Simulation summary

We ran detailed balance with unit sticking on r²SCAN+rVV10//rev-vdW-DF2 on NO adsorbed on Si-terminated HfSi(210) (axes b < c < a) (remark: the same calculation in rev-vdW-DF2 missed its lab check on binding energies) and found that its log10 k_des (s⁻¹) at 200 °C is -18.4, its log10 k_des (s⁻¹) at 300 °C is -12.2 and its log10 k_des (s⁻¹) at 400 °C is -7.9.

When a substitutional Ge impurity at the Bi site in tellurobismuthite (Bi2Te3) is calculated with r²SCAN+rVV10 with HSE06 band edges + a hydrogenic model with r²SCAN's band mass (remark: spin-orbit coupling matters here, and is left out; this method missed its lab check), the acceptor ionization energy (0/-) is 0.00 eV and the trap depth E_c − E_t (0/-) is 0.84 eV.

When the reaction O-H* + AlMe3 → O-AlMe2* + CH4 (first ligand exchange) on hydroxylated w-ZnO(10-10) (3.0 terminal OH, 3.0 bridging OH and 3.0 H2O per nm²) (surface cell area 1.34 nm²) is calculated with transition-state theory on r²SCAN+rVV10 (remark: this method missed its lab check on barriers), the log10 k (s⁻¹) for barrier crossing from the adsorbed state, 100 °C is 7.1, the log10 k (s⁻¹) for barrier crossing from the adsorbed state, 200 °C is 8.4, the log10 k (s⁻¹) for barrier crossing from the adsorbed state, 300 °C is 9.3 and the log10 k (s⁻¹) for barrier crossing from the adsorbed state, 400 °C is 9.9.

When an O atom (neighbours Zn at 1.97 Å (which has 4 O), In at 2.20 Å (5 O), In at 2.27 Å (7 O), In at 2.37 Å (6 O); 2.76 Å from the defect) at an O vacancy (charge +2; the missing O was bonded to 3 In; nearest metals In at 2.1 Å, In at 2.6 Å, In at 3.4 Å, In at 3.5 Å and In at 3.5 Å) in amorphous indium zinc oxide with an atomic In:Zn ratio of 2:1 (broadening = 1 eV, energy calibrated to expt. ZnO peak) is calculated with r²SCAN with half a core hole (remark: such values missed their lab check; a learned potential made the glass), the E_onset (O K-edge, σ = 0.25 Mb) is 531.16 eV, the center of gravity of the O K-edge absorption from 528 to 548 eV is 537.93 eV, the O K-edge XANES peak energy (peak 1 of 3) is 533.3 eV, the O K-edge photoabsorption peak location (no. 2 of 3) is 537.5 eV and the energy position of peak 3 of 3 in the O K-edge absorption spectrum is 545.8 eV.

When a C atom (bonded to 3 H and C; one of 2 alike) of intact adsorbed acetylacetone (enol) on bare (111) surface of cubic bixbyite In2O3 (surface coverage 0.56 nm⁻²) is calculated with PBEsol ΔSCF on r²SCAN+rVV10 geometries (remark: at best metastable, as a reacted form is lower), the C 1s core-level binding energy (CLBE, from the surface's pre-adsorption vacuum level, aligned to one measured peak) is 289.69 eV.

When an O atom (bonded to 1 In and 3 Zn; 2.88 Å from the defect) at interstitial H (charge -1; as a hydroxyl; nearest metals Zn at 2.3 Å, Zn at 2.5 Å, Zn at 2.5 Å, Zn at 2.5 Å and In at 2.8 Å) in amorphous indium zinc oxide with an atomic In:Zn ratio of 1:5 is calculated with DFT-r2SCAN (remark: such values missed their lab check; a learned potential made the glass; it may ionize in a larger cell; metals trap two of the electrons, and in HSE06 such forms are almost never as stable as charge +1; includes a lasting rearrangement of the glass; the sign means little, as η is near 1), the C_Q(¹⁷O) is 2.43 MHz and the electric-field-gradient (EFG) asymmetry η is 0.99.

We ran DFT-PBEsol on isolated Pd(ads) at step B (triangular microfacet) of Hf(0001) and found that its distance to the nearest Hf atom at the step's foot is 2.59 Å and its absolute value of the Hirshfeld magnetic moment at the step's foot is 0.00 Bohr magnetons.

We ran DD-PBE0 on HSE06 geometries on a substitutional Fe impurity at the Y site in cubic O3Y2 (charge 0, spin 5/2, on the Y site with 6 O at a mean 2.28 Å, about S6 symmetry, nucleus: Y with 6 O at 2.25 to 2.32 Å, 3.44 Å from the atom with the most spin, mean of 6 alike) and found that its Voronoi spin population of the atom is 0.001 electrons.